Calculated properties

formula, case, method, remark, directionally averaged static relative permittivity ε_r, static dielectric constant along a, ε_b(0), static dielectric constant along c
Ca-substituted rocksalt MgO (1 Ca_Mg per 16-f.u. cell), "stress-free, space group Im-3m, pseudocubic axes a ≤ b ≤ c, single domain at 0 K and fixed strain", DFT-PBEsol, "the same calculation in r2SCAN+rVV10 missed its lab check; r2SCAN+rVV10 misses the rise in permittivity seen in real (Be,Mg)O films", 11.1, 11.1, 11.1, 11.1